Computed values

Formula; System; Functional; Remark; Result
am-InGaZnO4; "H atom (neighbours Zn at 1.75 Å (which has 3 O), In at 2.13 Å (5 O); nearest O at 2.59 and 2.70 Å; H at 1.91 Å) at an O vacancy holding two H (charge +1; as two H on metals; the missing O was bonded to 3 In and 1 Zn; nearest metals Zn at 1.7 Å, In at 2.3 Å, In at 2.3 Å, In at 2.5 Å and Zn at 3.0 Å)"; DFT-r2SCAN; "a learned potential made the glass; the structure isn't a minimum in HSE06; this form is never the stable one in HSE06"; s-orbital spin population in the atom's PAW sphere 0.136 electrons
methylated amorphous SiO2 (a model of SiOCH), with 2.8 Si-CH3 and 1.4 OH per nm²; "reaction [C4H12NSi]* + Ru(tmm)(CO)3 → [C4H12NSi]Ru(tmm)(CO)2* + CO (Ru(tmm)(CO)3 = tricarbonyl(trimethylenemethane)ruthenium) at a full inhibitor layer of bis(dimethylamino)dimethylsilane (bound by SiMe2(NMe2)2 + H* → SiC4H12N* + C2H7N; 0.7 per nm²), 1.45 nm² cell, gas at 10 Pa"; transition-state theory on rev-vdW-DF2//r2SCAN+rVV10; "not checked against measurements; one patch of a glass that a learned potential made; the slab may have a lower form; with estimated vibrations"; "Arrhenius desorption energy E_des of the gaseous product, T = 250 °C 0.13 eV; decadic logarithm of the rate constant for release of the gaseous product from the surface in s⁻¹ at 250 °C 12.7"